formula & symmetry & method & result \\
\hline
Fr3RbSe2 & #115 & r²SCAN+rVV10 & Bader partial charge averaged over Fr sites 0.73 e; Bader partial charge averaged over Rb sites 0.78 e; Bader partial charge averaged over Se sites -1.48 e \\
ordered CuSn0.5Ge0.5As2 & #82 & r2SCAN & Bader partial charge averaged over Cu sites 0.22 e; Bader partial charge averaged over Sn sites 0.75 e; Bader partial charge averaged over Ge sites 0.45 e; Bader partial charge averaged over As sites -0.41 e \\
La12Ni6Sb & #204 & r2SCAN & Bader partial charge averaged over La sites 0.89 e; Bader partial charge averaged over Ni sites -1.40 e; Bader partial charge averaged over Sb sites -1.85 e \\
CaAg2RhF8 & P2/m & r2SCAN & Bader partial charge averaged over Ag sites 1.01 e; Bader partial charge averaged over Ca sites 1.71 e; Bader partial charge averaged over Rh sites 1.76 e; Bader partial charge averaged over F sites -0.68 e \\
YCrSi2 & #63 & r2SCAN & Bader partial charge averaged over Y sites 1.64 e; Bader partial charge averaged over Cr sites 0.43 e; Bader partial charge averaged over Si sites -1.03 e \\
Tl2ThSnS4 & #10 & r²SCAN+rVV10 & Bader partial charge averaged over Tl sites 0.60 e; Bader partial charge averaged over Th sites 2.32 e; Bader partial charge averaged over Sn sites 1.09 e; Bader partial charge averaged over S sites -1.15 e \\
FrAmCl3 & I4/mcm & r²SCAN+rVV10 & Bader partial charge averaged over Fr sites 0.88 e; Bader partial charge averaged over Am sites 1.55 e; Bader partial charge averaged over Cl sites -0.81 e \\
MgNiGa4 & #63 & r2SCAN & Bader partial charge averaged over Mg sites 1.60 e; Bader partial charge averaged over Ni sites -0.94 e; Bader partial charge averaged over Ga sites -0.16 e \\
Li2Ba6Pb3(P4O13)2(P2O7)2 & P-1 & r2SCAN & Bader partial charge averaged over Li sites 0.91 e; Bader partial charge averaged over Ba sites 1.71 e; Bader partial charge averaged over Pb sites 1.54 e; Bader partial charge averaged over P sites 3.86 e; Bader partial charge averaged over O sites -1.57 e \\
Mg2SnSe4 & Pnma & r²SCAN+rVV10 & Bader partial charge averaged over Mg sites 1.68 e; Bader partial charge averaged over Sn sites 1.30 e; Bader partial charge averaged over Se sites -1.16 e \\
YCu2Ga3 & #12 & r2SCAN & Bader partial charge averaged over Y sites 1.70 e; Bader partial charge averaged over Cu sites -0.52 e; Bader partial charge averaged over Ga sites -0.22 e \\
ordered MgTe0.75Se0.25 & #160 & r²SCAN+rVV10 & Bader partial charge averaged over Mg sites 1.62 e; Bader partial charge averaged over Te sites -1.60 e; Bader partial charge averaged over Se sites -1.66 e \\
Cr2ZrTe4 & #12 & r²SCAN+rVV10 & Bader partial charge averaged over Cr sites 0.95 e; Bader partial charge averaged over Zr sites 1.60 e; Bader partial charge averaged over Te sites -0.87 e \\
Sr2Rh3CuSb4 & #115 & r2SCAN & Bader partial charge averaged over Sr sites 1.42 e; Bader partial charge averaged over Rh sites -0.82 e; Bader partial charge averaged over Cu sites -0.07 e; Bader partial charge averaged over Sb sites -0.07 e \\
Ta2BS & #194 & r2SCAN & Bader partial charge averaged over Ta sites 1.54 e; Bader partial charge averaged over B sites -1.78 e; Bader partial charge averaged over S sites -1.29 e \\
C3H3InO6 & P63 & r²SCAN+rVV10 & Bader partial charge averaged over In sites 2.06 e; Bader partial charge averaged over H sites 0.14 e; Bader partial charge averaged over C sites 1.69 e; Bader partial charge averaged over O sites -1.26 e \\
TlCo3O6 & #12 & r²SCAN+U & Bader partial charge averaged over Tl sites 1.62 e; Bader partial charge averaged over Co sites 1.50 e; Bader partial charge averaged over O sites -1.02 e \\
Sc5Pt2Te2 & #64 & r2SCAN & Bader partial charge averaged over Sc sites 1.59 e; Bader partial charge averaged over Pt sites -2.51 e; Bader partial charge averaged over Te sites -1.46 e \\
CaWO4·2H2O & C2/c & r²SCAN+rVV10 & Bader partial charge averaged over Ca sites 1.67 e; Bader partial charge averaged over W sites 2.93 e; Bader partial charge averaged over O sites -1.19 e; Bader partial charge averaged over H sites 0.64 e \\
Ta4CP2 & #189 & r2SCAN & Bader partial charge averaged over Ta sites 1.30 e; Bader partial charge averaged over C sites -2.01 e; Bader partial charge averaged over P sites -1.59 e \\
CsB3S5 & #19 & r2SCAN & Bader partial charge averaged over Cs sites 0.87 e; Bader partial charge averaged over B sites 1.71 e; Bader partial charge averaged over S sites -1.20 e \\
SrPt2In4 & #62 & r2SCAN & Bader partial charge averaged over Sr sites 1.34 e; Bader partial charge averaged over Pt sites -1.42 e; Bader partial charge averaged over In sites 0.37 e \\
CuGaTe4Cl4 & #14 & r²SCAN+rVV10 & Bader partial charge averaged over Cu sites 0.29 e; Bader partial charge averaged over Ga sites 1.64 e; Bader partial charge averaged over Te sites 0.12 e; Bader partial charge averaged over Cl sites -0.61 e \\
CaLaPt4 & #216 & r2SCAN & Bader partial charge averaged over Ca sites 1.40 e; Bader partial charge averaged over La sites 1.57 e; Bader partial charge averaged over Pt sites -0.74 e \\